Simulation summary

r2SCAN-L gives the (11-20) surface of Au1 Bi1 Sn1 (P3m1) (film thickness 4.2 Å) a theoretical band gap E_g of 0.00 eV. r2SCAN gives Cr1 Nb1 Ru1 Ta1 (P4mm) a theoretical band gap E_g of 0.00 eV.